amorphous indium gallium zinc oxide with an atomic ratio of In:Ga:Zn = 2:1:2, O atom (bonded to 2 In and 2 Zn at 1.94 to 2.22 Å), defect-free quenched configuration #2 by r2SCAN with semicore states (remark: such values missed their lab check; a learned potential made the glass) -> ¹⁷O quadrupole coupling C_Q (eQV_zz/h) -3.60 MHz
amorphous InGaZnO4 with a low mass density of 5.24 g cm⁻³, O atom (bonded to 1 In and 2 Ga; 2.88 Å from the defect) at an O vacancy holding one H (charge -1; as H on metal; the missing O was bonded to 2 In and 1 Ga; nearest metals Ga at 1.8 Å, In at 2.2 Å, In at 2.5 Å, Ga at 3.2 Å and In at 3.5 Å) by HSE06 on r2SCAN geometries (remark: such values missed their lab check; a learned potential made the glass; metals trap two of the electrons, and in HSE06 such forms are almost never as stable as charge +1; includes a lasting rearrangement of the glass) -> ¹⁷O quadrupole coupling C_Q (eQV_zz/h) 5.34 MHz
amorphous indium gallium zinc oxide with an atomic ratio of In:Ga:Zn = 3:1:2, O atom (bonded to 3 In and 1 Zn at 2.14 to 2.21 Å), defect-free quenched configuration #1 by DFT (r2SCAN) (remark: such values missed their lab check; a learned potential made the glass) -> ¹⁷O quadrupole coupling C_Q (eQV_zz/h) 3.50 MHz, η (EFG) 0.52
amorphous indium gallium zinc oxide with an atomic ratio of In:Ga:Zn = 1:2:1, O atom (bonded to 3 In and 1 Ga; 2.46 Å from the defect) at an O vacancy (charge 0; the missing O was bonded to 1 In, 2 Ga and 1 Zn; nearest metals Ga at 1.6 Å, In at 1.7 Å, Ga at 2.5 Å, Zn at 2.6 Å and In at 3.8 Å) by DFT (r2SCAN) (remark: such values missed their lab check; a learned potential made the glass) -> ¹⁷O quadrupole coupling C_Q (eQV_zz/h) 1.76 MHz, η (EFG) 0.20
In2O3 (amorphous), O atom (bonded to 4 In; 2.88 Å from the defect) at an O vacancy holding one H (charge +1; as H on metal; the missing O was bonded to 3 In; nearest metals In at 2.3 Å, In at 2.7 Å, In at 2.8 Å, In at 2.8 Å and In at 3.6 Å) by HSE06 on r2SCAN geometries (remark: such values missed their lab check; a learned potential made the glass) -> ¹⁷O quadrupole coupling C_Q (eQV_zz/h) -2.34 MHz
amorphous indium gallium zinc oxide with an atomic ratio of In:Ga:Zn = 1:3:2, O atom (bonded to 2 Ga and 1 Zn; 2.80 Å from the defect) at an O vacancy holding one H (charge -1; as H on metal; the missing O was bonded to 1 In and 2 Ga; nearest metals Ga at 1.8 Å, Ga at 2.0 Å, Ga at 2.8 Å, In at 3.0 Å and Zn at 3.3 Å) by LAK on r2SCAN geometries (remark: such values missed their lab check; a learned potential made the glass; metals trap two of the electrons, and in HSE06 such forms are almost never as stable as charge +1; includes a lasting rearrangement of the glass) -> ¹⁷O quadrupole coupling C_Q (eQV_zz/h) 3.74 MHz
amorphous In-Zn-O with In:Zn = 5:1, O atom (bonded to 4 In; 3.90 Å from the defect) at an O vacancy (charge +2; the missing O was bonded to 4 In; nearest metals In at 2.1 Å, In at 2.2 Å, In at 2.3 Å, In at 2.3 Å and In at 3.4 Å) by DFT (r2SCAN) (remark: such values missed their lab check; a learned potential made the glass; includes a lasting rearrangement of the glass) -> ¹⁷O quadrupole coupling C_Q (eQV_zz/h) -1.30 MHz, η (EFG) 0.67
amorphous indium gallium zinc oxide with an atomic ratio of In:Ga:Zn = 4:1:1, O atom (bonded to 2 In and 1 Ga; 2.39 Å from the defect) at an O vacancy holding two H (charge 0; as two H on metals; the missing O was bonded to 3 In and 1 Ga; nearest metals In at 2.2 Å, In at 2.2 Å, In at 2.2 Å, Ga at 2.3 Å and In at 3.1 Å) by HSE06 on r2SCAN geometries (remark: such values missed their lab check; a learned potential made the glass) -> ¹⁷O quadrupole coupling C_Q (eQV_zz/h) 4.35 MHz
Ga2O3 (amorphous), O atom (bonded to 3 Ga; 2.68 Å from the defect) at an O vacancy (charge +2; the missing O was bonded to 3 Ga; nearest metals Ga at 2.4 Å, Ga at 2.5 Å, Ga at 2.6 Å, Ga at 3.5 Å and Ga at 3.5 Å) by LAK on r2SCAN geometries (remark: such values missed their lab check; a learned potential made the glass; includes a lasting rearrangement of the glass; the sign means little, as η is near 1) -> ¹⁷O quadrupole coupling C_Q (eQV_zz/h) -5.36 MHz
amorphous indium gallium zinc oxide with an atomic ratio of In:Ga:Zn = 4:2:3, O atom (bonded to 4 In; 3.27 Å from the defect) at interstitial H (charge -1; as a hydroxyl; nearest metals In at 2.3 Å, In at 2.5 Å, Zn at 2.5 Å, In at 2.6 Å and In at 2.8 Å) by LAK on r2SCAN geometries (remark: such values missed their lab check; a learned potential made the glass; metals trap two of the electrons, and in HSE06 such forms are almost never as stable as charge +1) -> ¹⁷O quadrupole coupling C_Q (eQV_zz/h) -1.74 MHz
amorphous indium gallium zinc oxide with an atomic ratio of In:Ga:Zn = 2:1:1, O atom (bonded to 2 In and 2 Zn at 2.09 to 2.28 Å), defect-free quenched configuration #5 by r2SCAN with semicore states (remark: such values missed their lab check; a learned potential made the glass) -> ¹⁷O quadrupole coupling C_Q (eQV_zz/h) -4.33 MHz
amorphous indium gallium zinc oxide with an atomic ratio of In:Ga:Zn = 5:1:3, O atom (bonded to 2 In and 1 Zn; 3.91 Å from the defect) at interstitial H (charge -1; as H on metal; nearest metals In at 1.8 Å, Ga at 2.0 Å, Ga at 2.6 Å, Zn at 2.8 Å and In at 3.4 Å) by LAK on r2SCAN geometries (remark: such values missed their lab check; a learned potential made the glass; usually not the lowest form at this charge) -> ¹⁷O quadrupole coupling C_Q (eQV_zz/h) 3.44 MHz
amorphous In-Ga-Zn oxide (In:Ga:Zn = 1:1:2), O atom (bonded to 2 In and 1 Zn; 3.00 Å from the defect) at an O vacancy holding one H (charge -1; as H on metal; the missing O was bonded to 1 In and 2 Zn; nearest metals Zn at 1.6 Å, Zn at 1.9 Å, In at 2.0 Å, Zn at 3.0 Å and Zn at 3.1 Å) by HSE06 on r2SCAN geometries (remark: such values missed their lab check; a learned potential made the glass; it may ionize in a larger cell; metals trap two of the electrons, and in HSE06 such forms are almost never as stable as charge +1) -> ¹⁷O quadrupole coupling C_Q (eQV_zz/h) 5.16 MHz
amorphous Ga-Zn-O with Ga:Zn = 1:2, O atom (bonded to 1 Ga and 3 Zn; 3.30 Å from the defect) at an O vacancy (charge +2; the missing O was bonded to 4 Zn; nearest metals Zn at 2.1 Å, Zn at 2.4 Å, Zn at 2.5 Å, Zn at 2.9 Å and Ga at 3.0 Å) by LAK on r2SCAN geometries (remark: such values missed their lab check; a learned potential made the glass; includes a lasting rearrangement of the glass) -> ¹⁷O quadrupole coupling C_Q (eQV_zz/h) 1.66 MHz
amorphous In-Ga-O with In:Ga = 1:1, O atom (bonded to 3 In and 1 Ga at 1.91 to 2.44 Å), defect-free quenched configuration #1 by DFT (r2SCAN) (remark: such values missed their lab check; a learned potential made the glass) -> ¹⁷O quadrupole coupling C_Q (eQV_zz/h) -2.03 MHz, η (EFG) 0.34
amorphous In-Ga-Zn oxide (In:Ga:Zn = 3:2:1), O atom (bonded to 2 In, 1 Ga and 1 Zn at 1.94 to 2.18 Å), defect-free, quenched sample 1 by r2SCAN with semicore states (remark: such values missed their lab check; a learned potential made the glass) -> ¹⁷O quadrupole coupling C_Q (eQV_zz/h) -2.55 MHz